First-principles data

1. LiAlSe2 [I-42d], (110) surface, 4.1 Å film: HSEsol ionization potential 6.9 eV
2. PbInBa2P, (010) slab, about 10 Å thick, orientation given in the ordered crystal's axes, with aluminum in place of the outermost indium: HSEsol ionization potential 3.3 eV
3. Sc2Bi2Sb2Te9 [Cm], sheet, 2 layers: rVV10 ionization potential 5.2 eV
4. M-type TaGdO4(110) slab [C2/c], d_slab = 4.8 Å: HSE06 ionization potential 6.0 eV